PBEsol predicts that AgBS$_{2}$ (No. 122) has an elastic tensor component C$_{33}$ of 116.4 GPa, an elastic tensor component C$_{44}$ of 16.01 GPa, a highest zone-center phonon frequency of the computed cell of 648.9 1/cm, a Poisson's ratio (Hill) of 0.391, a longitudinal sound speed in the polycrystalline material of 5.344 km/s and a transverse wave speed c$_{T}$ in a polycrystalline solid of 2.258 km/s.
PET-OMAD-S (machine-learned potential) gives In2AlBAs4 (Amm2) (on the lattice of In2AlBP4) a lowest q = 0 optical phonon frequency ν$_{opt}$ (minus sign if imaginary) of -37.41 1/cm.